{"formula": "Co2NiAl", "sg": "Fm-3m", "case": "at 6 GPa", "xc": "PBE", "net magnetic moment μ [μB/atom]": 0.59}
{"formula": "BiCrS2Br2", "sg": "Pmm2", "case": "+3.6% uniaxial strain along [010]", "xc": "rev-vdW-DF2", "net magnetic moment μ [μB/atom]": 0.50}
{"formula": "ScMnBO4", "sg": "Pmc21", "xc": "r2SCAN", "net magnetic moment μ [μB/atom]": 0.00}
{"formula": "Pr2SnAu2", "sg": "#127", "xc": "PBEsol", "net magnetic moment μ [μB/atom]": 0.90}
{"formula": "MnFeNi6", "sg": "#123", "xc": "PBEsol", "net magnetic moment μ [μB/atom]": 1.19}
{"formula": "CoAg", "sg": "P-6m2", "xc": "WC", "net magnetic moment μ [μB/atom]": 0.85}
{"formula": "WCrO4", "sg": "#65", "xc": "LAK", "net magnetic moment μ [μB/atom]": 0.00}
{"formula": "FeCoO2", "sg": "P2/m", "xc": "PBEsol", "net magnetic moment μ [μB/atom]": 0.00}